Compound	Space group	Functional	Remark	Enthalpy of mixing ΔH_mix from the P-31m end members Sn2TiSe6 and Sn2TiTe6 [meV per atom]
monoclinic TiSn2Te5Se	Cm	MACE-MPA-0 (machine-learned potential)	doubtful: it includes the strain energy of another functional's geometry	-0.870